First-principles data

Compound	Space group	System	expt.	Theory	Remark	E_form [eV atom⁻¹]
platinum ditelluride	P6_3mc	-	PtTe2 (P-3m1): formation enthalpy -14 kcal/mol (298 K)	SevenNet-l3i5 (machine-learned potential)	doubtful: it includes the strain energy of another functional's geometry	-0.4
CdI2	-	sheet	-	BLYP	-	-0.6
S6Se4Sn3Zr2	P3m1	-	-	r²SCAN+D3(BJ)	-	-1.0
AgH4C2N3Se2	P21/c	-	-	r²SCAN+D3(BJ)	-	-0.1